With r2SCAN meta-GGA, we obtain for an In atom (with a share of the trapped electrons; neighbours O at 2.10, 2.23, 2.25, 2.36 and 2.44 Å; nearest metal In at 2.79 Å; 5.1 Å from the defect) at interstitial H (charge -1; as a hydroxyl; nearest metals Zn at 2.4 Å, Ga at 2.5 Å, Ga at 2.5 Å, In at 2.7 Å and Zn at 3.2 Å) in a-InGaZnO₄ (remark: such values missed their lab check, which had only other elements; a learned potential made the glass; metals trap two of the electrons, and in HSE06 such forms are almost never as stable as charge +1; includes a lasting rearrangement of the glass) a QCC C_Q for In-115 of -287 MHz and an asymmetry parameter of the nuclear quadrupole interaction of 0.79.

With r2SCAN meta-GGA, we obtain for Cu (space group Fm3̄m) (compression ∥ [111], all other σ_ij = 0) a transverse strain perpendicular to the loading direction and to [11̄0] at 12% compressive strain of 5.5 %.

Calculations on the reaction Mo(N(CH3)2)4* → Mo(N(CH3)2)3* + N(CH3)2* on Mo(110) precovered with 11.4 O per nm² (A = 1.75 nm²) with r²SCAN+rVV10//rev-vdW-DF2 (remark: the same calculation in rev-vdW-DF2 missed its lab check on clean surfaces' barriers; includes a transfer of charge that depends on the cell, and is probably overstated; an adsorbed state may be short-lived; it may split as it lands; the layer has a lower arrangement that the search missed; the saddle has no imaginary mode on a rigid slab; the layer rearranges into a higher form than its reference, and a lower one may exist; getting through the layer probably has a higher barrier) yield an activation barrier relative to the adsorbed reactant of 0.13 eV.

Calculations on a C atom (bonded to H and 2 C, and to Ru of the surface; one of 2 alike) of intact adsorbed Pt(MeCp)Me3 on clean RuAl(110) surface (adsorbate coverage of 1.00 per nm²) with PBEsol ΔSCF on r²SCAN+rVV10 geometries (remark: not checked against measurements; partly dissociated, with a bond stretched by over 18%; at best metastable, as a reacted form is lower) yield a core-level C 1s binding-energy shift (relative to C bonded to H, 2 C and Pt in gaseous Pt(MeCp)Me3, 1.41, 1.43 and 2.33 Å from its heavy neighbours, after adding the adsorbate-free surface's work function) of -1.64 eV.

Calculations on 1/2[11̄0](111) slip in ZnS (space group F4̄3m) (on the shuffle plane, electron density n_e = 10×10²⁰ /cm³ (free carriers)) with HSE06 on r²SCAN geometries (remark: not checked against measurements) yield a γ_usf with in-plane atomic positions held fixed and relaxation along the plane normal of 805 mJ/m².

Calculations on a metal–ferroelectric–metal stack (Pca2_1 HfO₂ (001) film, TaN (001) electrodes, short-circuited) (d = 8 cation planes, B1-phase TaN strained to be commensurate with the film, one domain, abrupt junctions, P referred to the cubic fluorite parent phase) with LDA on r²SCAN+rVV10 geometries (remark: the same calculation in r2SCAN+rVV10 missed its lab check; the electrode is strained by up to 6.4%; an electrode reconstructed; includes any change in the interface's bonding) yield a Δφ_Bn on switching P from pointing toward the electrode to pointing away from it of 0.68 eV.

With r2SCAN meta-GGA, we obtain for a Zn atom (neighbours O at 1.94, 1.97 and 2.00 Å; H at 1.63 Å; nearest metal Zn at 2.83 Å; 1.63 Å from the defect) at interstitial H (charge -1; as H on metal; nearest metals Zn at 1.6 Å, In at 2.1 Å, Zn at 2.6 Å, Zn at 2.7 Å and Zn at 3.1 Å) in amorphous oxide with a metal composition of In:Ga:Zn = 3:1:2 (remark: such values missed their lab check; a learned potential made the glass; usually not the lowest form at this charge) a zinc-67 quadrupolar coupling C_Q of -12.8 MHz and an asymmetry parameter of the nuclear quadrupole interaction of 0.52.

With r2SCAN meta-GGA, we obtain for Y-substituted polar orthorhombic Hf₀.₅Zr₀.₅O₂ with Y on 6.25% of cation sites and 1.56% of the O sites vacant to compensate it ((001) thin film, in-plane biaxial strain 0%, one Hf₁₅Zr₁₅Y₂O₆₃ quasirandom supercell, homogeneous ferroelectric switching along the Pbcm path in which O²⁻ penetrates the cation planes) (remark: the same calculation in r2SCAN+rVV10 missed its lab check; real films switch at far lower fields) a forward intrinsic coercive field (maximum-slope estimate from the switching path) of 17.9 MV/cm and an E_c,int from the path's maximum slope, backward direction of 17.4 MV/cm.

With scalar-relativistic PBE0, we obtain for an isolated pair of neutral F and Ca atoms (lowest electronic state found, relative to the separate atoms) (remark: not checked against measurements) an interatomic potential at 0.125 Å of 9156.6 eV, an interatomic potential at 0.15 Å of 6725.3 eV, an interatomic potential at 0.2 Å of 3922.3 eV, an interatomic potential at 0.25 Å of 2454.1 eV, an interatomic potential at 0.3 Å of 1632.2 eV and an interatomic potential at 0.35 Å of 1146.8 eV.

With rev-vdW-DF2, we obtain for a bilayer of H-WSTe (S-W-Te from the bottom) on MoSe2 in AbA AcA stacking (sites lettered from the bottom, anions in capitals, strained to a common lattice) (remark: not checked against measurements) a potential step (top vacuum minus bottom vacuum) of 1371.7 mV.

With HSE06 hybrid DFT, we obtain for a gold interstitial defect in c-In₂O₃ (remark: a lower state may be missing; a charge may not be stable; this method missed its lab check on levels) a zero-phonon energy for electron capture at a centre of charge +2 of 1.82 eV, a relaxation energy for electron capture in charge state +2 of 1.03 eV, an average vibrational quantum for electron capture by a centre of charge +2 of 47 meV, a classical NMP barrier (e⁻ capture, initial charge state +2) of 0.15 eV, an E_em (radiative e⁻ capture, initial charge +2) of 0.79 eV and a free-to-bound emission linewidth at 300 K (electron capture in charge state +2) of 0.61 eV.

Calculations on the gas-phase reaction e + NbS₂ → NbS + S⁺ + 2e with r²SCAN-D4//ωB97X-D3(BJ) (remark: not checked against measurements) yield a thermochemical threshold at 0 K of 15.43 eV.